Calculated properties

Q: What does rVV10 give for ordered SnS1.6Se0.4 [C2/m, No. 12]?
A: The bulk modulus is 36 GPa.

Q: What does MACE-MPA-0 (machine-learned potential) give for MgRuNiGa [F-43m, No. 216]?
A: The bulk modulus is 135 GPa.

Task: estimate the PBEsol result for Ba2N2F [C2/c, No. 15].
Answer: bulk modulus 44 GPa

Q: What does PET-MAD-S 1.6 (machine-learned potential) give for CsPbI2Cl [Pmn2_1, No. 31]?
A: The bulk modulus is 15 GPa.